Computed values

Pb3 Se1 Sn2 Te4 (space group I4/mmm) by MACE-MPA-0 (machine-learned potential) -> volume 33 Å³ per atom